{"compound": "V₃S₅Se", "space_group": "P3m1, no. 156", "method": "r2SCAN+D3(BJ)", "remark": "without LO-TO splitting", "maximum zone-center phonon frequency (no LO-TO splitting) [cm-1]": 442}
{"compound": "W₆PtAl", "space_group": "Pm3̄, no. 200", "method": "HSE12s", "V/N [Å³ per atom]": 15.3}
{"compound": "Ta₃Ni", "space_group": "Pm3̄n, no. 223", "method": "r²SCAN", "a-axis length [angstrom]": 5.065, "mass density [g/cm^3]": 15.38, "avg. NN distance r_NN [angstrom]": 2.607}
{"compound": "ScInSe₂", "space_group": "Amm2, no. 38", "system": "lattice fixed to that of PrInSe₂", "method": "PBEsol", "avg. NN distance r_NN [angstrom]": 2.734, "average nearest-neighbor distance at the 9-coordinate Sc site [angstrom]": 3.071}